First-principles data

formula & space group & case & observed & functional & remark & calculated band gap [eV] \\
\hline
La2TaNbO8 & P-1 & - & - & B3PW91 & - & 5.38 \\
Mn$_{2}$B (dimanganese boride) & #140 & - & Mn2B (phase not stated): band gap 0 eV (a metal, no gap) & optB88-vdW & - & 0.00 \\
AlGa$_{4}$NP$_{4}$ & #160 & - & - & LDA & doubtful: the gap is so narrow that the bands may be crossed or inverted & 0.13 \\
Mg2SiO4 & P-3m1 & - & Mg2SiO4 (forsterite, Pnma): band gap 8.8 eV & HSE & - & 6.59 \\
B2 IrAl & Pm-3m & -0.75% biaxial strain in the (111) plane & - & GW (G₀W₀@PBE) & - & 0.00 \\
BaSiTe$_{3}$ & #12 & - & - & HSE & - & 1.68 \\
Sr2Nb2O7 & Cmc21 & -4.5% biaxial strain in the (001) plane & unstrained Sr2Nb2O7 ((110) layered perovskite, Cmc21): band gap 4.1 eV & HSE & - & 4.58 \\
Ta$_{2}$Re$_{2}$S$_{6}$TeSe & #8 & - & - & GGA-PBEsol & doubtful: it relaxed to a cell whose proportions differ from the given one's by over 8% & 0.00 \\
Sc7P3 & P63mc & - & - & HSE & - & 0.00 \\
MoC (molybdenum monocarbide) & #194 & - & MoC (phase not stated): band gap 0 eV (a metal, no gap) & r²SCAN & - & 0.00 \\
WN (tungsten mononitride) & #109 & - & - & LDA+SOC & - & 0.00 \\
Mg$_{3}$BN$_{3}$ (magnesium boron nitride) & #123 & under biaxial strain of +1.5% in the (100) plane & - & SOGGA11 & doubtful: the gap is so narrow that the bands may be crossed or inverted & 0.07 \\
GeBi$_{2}$S$_{2}$Te$_{2}$ & #44 & pressure: 4 GPa & - & r²SCAN & - & 0.00 \\
Ge$_{6}$SiC & #156 & under biaxial strain of -3.6% in the (0001) plane & - & TPSS & - & 0.00 \\
AgAuCu$_{3}$In & #156 & - & - & HSE & - & 0.00 \\
Ca$_{2}$MgSi$_{2}$S$_{7}$ & #113 & - & - & vdW-DF2 & - & 2.97 \\
FeCo$_{2}$Al$_{4}$ & #139 & - & - & HSE & doubtful & 0.00 \\
C4H20B4Cl2N2O6 & P-1 & at 2 GPa & - & HSE06+D3 & - & 5.30 \\
Ca2AuO2Cl & R-3m & - & - & RS-DDH & doubtful: the k-points may have missed a band edge, or a crossing of bands & 4.81 \\
CdGa$_{4}$As$_{4}$Se & #160 & +3% uniaxial deformation along [11-20] & - & HSE & - & 0.95 \\
Pb$_{6}$S$_{2}$SeTe$_{3}$ & #12 & under biaxial strain of -0.75% in the (001) plane & - & HSE & - & 0.93 \\
BaCaTaNbO$_{6}$ & #216 & +3% strain along the [001] axis, no transverse cell relaxation & - & optB88-vdW & - & 0.00 \\
GdCu2 & Imma & +3% biaxial strain in the (001) plane & - & HSEsol & - & 0.00 \\
C6H4S4 & P-1 & - & - & SCAN & - & 1.99 \\
Ca$_{2}$TaPbO$_{6}$ & #146 & - & - & HSE & - & 0.00 \\
Hf$_{5}$C$_{4}$P & #71 & - & - & HISS & - & 0.00 \\
Li$_{2}$PbO$_{3}$ (lithium metaplumbate) & #36 & - & - & r²SCAN & - & 1.54 \\
Li2AgTaSeS3 & Cc & - & - & HSE & - & 1.51 \\
CdSn$_{2}$Se$_{3}$ & #71 & - & - & GGA-PBEsol & - & 0.00 \\
La$_{3}$Au$_{3}$Bi$_{4}$ & #220 & pressure: 1 GPa & - & HSE & - & 0.78 \\
C$_{6}$H$_{10}$Cl$_{4}$N$_{4}$Sn & #2 & - & - & RS-DDH & - & 3.67 \\
rock-salt indium(III) nitride & - & - & InN (P63mc): band gap 0.67 eV & HSEsol & - & 0.93 \\